Simulation summary

formula	space group	case	theory	remark	result	experiment
Ce4Cu3PtIn2	Amm2	-	PET-OMat-S (machine-learned potential)	-	bulk modulus 67 GPa	-
La2Ga2Sn	P4/mbm	-	HSE03	-	density of states within about 0.4 eV of the Fermi level 0.465 states/eV per atom	-
Mg4Ag3Ga	P4/mmm	substitutional Cd impurity at the Ag site (site 2 of 2), 1 in every 12 substituted	SOGGA11	doubtful	density of states within about 0.4 eV of the Fermi level 0.300 states/eV per atom	-
VFeSb	P6_3/mmc	(11-20) surface, film 6.5 angstroms in thickness	GGA-PBEsol	doubtful	work function 4.32 eV	-
SrNi4O8	R-3m	-	PBEsol+DMFT	-	largest lasting moment of a d shell in the paramagnet 1.679 μB; largest instantaneous moment of a d shell 1.774 μB	-
WCr2	P6_3/mmc	(10-10) surface, film 8.2 angstroms in thickness	r²SCAN	-	density of states within about 0.2 eV of the Fermi level 1.023 states/eV per atom	-
PbCd5Se6	R3	neutral Se monovacancy (site 3 of 4), 24 atoms per supercell	DSH+SOC	-	theoretical widest gap near the Fermi level 1.551 eV; theoretical gap between filled and empty levels 1.551 eV	-
Sr3Cu2O7	I4/mmm	-	r²SCAN	-	lattice constant a 3.853 Å; lattice constant c 19.79 Å	-
SnS2	I-42d	-	GW (G0W0@PBEsol)	-	theoretical band gap 3.17 eV	SnS2 (P-3m1): band gap = 2.1 eV (n-type)
SrSiAs2	-	thin (110)-oriented layer, about 10 Å thick, orientation given in the ordered crystal's axes, with antimony in place of the outermost arsenic	GGA-PBEsol	-	mean distance to the nearest neighbour 2.537 Å; height between the outermost atoms 9.418 Å; distance from a replaced site to the nearest atom of the rest of the film 2.439 Å	-
Mg3Cd4S6Se	Cm	Cl substituting for S (site 2 of 6), 1 in 12	HSE	-	theoretical widest gap near the Fermi level 2.261 eV; theoretical gap between filled and empty levels 0.000 eV	-
YSc4In3N8	P2/m	substitutional O impurity at the N site (next to 4 In and 2 Sc), 1 in every 16 substituted	r²SCAN	-	lattice constant a 7.943 Å; lattice constant b 3.275 Å; lattice constant c 8.029 Å; mean distance from the doped site to its 6 nearest neighbours 2.359 Å; change in volume per atom -0.065 %	-